Q: What does r2SCAN+rVV10 give for BaNiSi in P4/nmm?
A: The net magnetic moment μ is 0.00 μB/atom.

Task: estimate the r2SCAN+U result for SmMoO₄ in C2/c.
Answer: ΔHf -2.78 eV atom⁻¹